{"compound": "gaseous Co(acac)3⁺", "system": "doublet, cation of: tris(acetylacetonato)cobalt", "method": "ωB97X-D3(BJ)", "minimum center–ligand bond length r(Co–O) [Å]": 1.835, "maximum Co–O distance (central atom to ligand) [Å]": 1.955, "min ∠O-Co-O [deg]": 86, "largest O–Co–O bond angle [deg]": 177}
{"compound": "gaseous Co(mmp)2", "system": "mmp: 1-methoxy-2-methyl-2-propoxo", "method": "PBE0-D3(BJ)", "remark": "a ground state's spin is unsure", "shortest center-to-ligand Co-O distance [Å]": 1.847, "upper end of the range of central Co to ligand O distances [Å]": 2.119, "partial charge on the central Co from IAO population analysis [e]": 1.26, "Bader charge of the central Co atom [e]": 1.31}